Calculated properties

## C4H4Cl4O3 [P2_1/c]
hybrid DFT (HSE06) results
computed minimum direct band gap: 6.39 eV
computed fundamental gap including spin–orbit effects: 6.39 eV

## Ni2F5 [C2/m]
r2SCAN+U results
computed E_gap: 0.00 eV

## Zr8Ga4CN3 [P-3m1]
DFT (r2SCAN) results
intraband plasma frequency: 3.28 eV
rms band velocity at the Fermi level: 4.59 ×10⁵ m/s
interconnect figure of merit ρλ: 22.2 ×10⁻¹⁶ Ω m²
smallest principal plasma frequency: 2.59 eV
maximum plasma frequency: 3.57 eV
figure of merit ρλ along the optimal transport axis: 19.2 ×10⁻¹⁶ Ω m²

## HfSe3 [Cmcm]
r2SCAN+rVV10 results
hole DOS effective mass: 0.72 m_0
hole effective density of states (Nv) at 300 K: 1.5e+19 cm^-3
VB1–VB2 splitting: 0.06 eV